Computed values

Compound & Space group & Functional & Compression modulus [GPa] & measured \\
\hline
Mn19Pb4As10 & P-3m1 & DFT-r2SCAN & 59 & - \\
2H-copper(I) ferrite & P6$_{3}$/mmc, #194 & r²SCAN+U & 161 & CuFeO2 (delafossite, R-3m): bulk modulus = 156 GPa (powder, 3rd-order Birch-Murnaghan fit, high-pressure XRD) \\
AsTe$_{3}$ & Ia$\bar{3}$d, #230 & r²SCAN+rVV10 & 64 & - \\
KNaTc$_{2}$O$_{6}$ & P4/mmm, #123 & DFT-r2SCAN & 204 & - \\
La2NiMnO6 & P-1 & r²SCAN+U & 122 & - \\
V$_{12}$Al$_{3}$C$_{8}$ & P6$_{3}$/mcm, #193 & DFT-r2SCAN & 212 & - \\
Cu4V3O8 & R3 & r²SCAN+U & 125 & - \\
Ba3SrHf2Re2O12 & Pn-3m & DFT-r2SCAN & 183 & - \\
Hf$_{2}$TiN$_{2}$ & C2/m, #12 & DFT-r2SCAN & 218 & - \\
cubic antiperovskite La$_{3}$AlN & - & DFT-r2SCAN & 69 & - \\
lead diselenide & Pa$\bar{3}$, #205 & r²SCAN+rVV10 & 43 & - \\
SrZrNSF & Pmmn, #59 & DFT-r2SCAN & 92 & - \\
RbBC8 & P-62m & r²SCAN+rVV10 & 103 & - \\
Li$_{2}$Cr$_{2}$[BO$_{2}$(OH)]$_{3}$(BO$_{3}$) & P1, #1 & r²SCAN+U & 84 & - \\
Ca$_{3}$Co$_{3}$Fe$_{2}$O$_{12}$ & I4$_{1}$/acd, #142 & r²SCAN+U & 140 & - \\
Mn9Ir4Pd7 & P4/m & DFT-r2SCAN & 166 & - \\
Cu$_{3}$FeGa$_{2}$Rh$_{2}$O$_{9}$ & P$\bar{6}$m2, #187 & r²SCAN+U & 184 & - \\
Re$_{3}$FeRu$_{2}$B$_{6}$ & P$\bar{6}$m2, #187 & DFT-r2SCAN & 298 & - \\
SrFeF$_{5}$ & C2/c, #15 & DFT-r2SCAN & 68 & - \\
ReRuIr$_{2}$ & Cmcm, #63 & DFT-r2SCAN & 385 & - \\
Ti2Se & Pnma & DFT-r2SCAN & 136 & - \\
BaCe$_{2}$O$_{2}$N$_{2}$ & R$\bar{3}$m, #166 & DFT-r2SCAN & 133 & - \\
FeIr2Zn & Fm-3m & DFT-r2SCAN & 251 & - \\
Hf$_{3}$O$_{4}$H$_{4}$ & P2$_{1}$/m, #11 & DFT-r2SCAN & 200 & - \\
BiGaO$_{4}$ & I4$_{1}$md, #109 & DFT-r2SCAN & 170 & - \\
Ba2IrHO3 & Immm & DFT-r2SCAN & 115 & - \\
Fe$_{6}$In$_{7}$AlO$_{21}$ & P6$_{3}$/m, #176 & r²SCAN+U & 190 & - \\
Zr4Ti3TaMn12Ni4 & R3 & DFT-r2SCAN & 103 & - \\
FeRh$_{3}$Bi$_{12}$ & R$\bar{3}$, #148 & r²SCAN+rVV10 & 71 & - \\
HfCoRhSn & F$\bar{4}$3m, #216 & DFT-r2SCAN & 177 & - \\
antiperovskite MgCo$_{3}$C & Pm$\bar{3}$m, #221 & DFT-r2SCAN & 182 & - \\
CuV$_{3}$O$_{8}$ & P$\bar{1}$, #2 & DFT-r2SCAN & 58 & - \\